Simulation summary

The point defect V_Sb^× (site 8 of 8) in ordered In0.625Al0.375Sb in Pm (32-atom simulation cell) was studied in MS-PBEl, where its computed occupied-unoccupied gap equals 0.000 eV.
Within HSE06, the point defect Ta_Zr in PdZrSi in Pnma (substituted fraction x = 1/8) is found to have a computed occupied-unoccupied gap of 0.000 eV.
InRu2Ta in P4/mmm was studied in r2SCAN, where its computed occupied-unoccupied gap equals 0.000 eV.
The point defect Bi_Te (site 7 of 8) in HgCd6MgTe8 in Pm (substituted fraction x = 1/16) was studied in HSE06, where its computed occupied-unoccupied gap equals 0.000 eV.